With one-shot HSE06 on r2SCAN+rVV10 orbitals and geometries, we obtain for a free-standing (010) film of 6 cation layers cut from monoclinic (P21/c) HfO2 (with 2 HF taken up on each face per 26 Å² cell) (remark: not checked against measurements; sensitive to the arrangement of H; the k-mesh can miss a band edge) an electron affinity measured from the bulk E$_C$ to the mean of the two surface vacuum levels of 2.53 eV.